V_Mo near the a-SiO2/1L-MoS2 interface, 3.1 Å into monolayer MoS2 from interface 1, site bonded to 6 S | HSE06+D3(BJ) (remark: one site in one model; a broken-symmetry spin state; this method missed its lab check) | E(+1/0) − E_v, 1L-MoS2: 0.08 eV | trap depth ε(+1/0) below the monolayer MoS2 CBM: 2.04 eV | E_t − E_v (+1/0), a-SiO2: 2.78 eV | (+1/0) charge transition level below the CBM of amorphous SiO2: 4.69 eV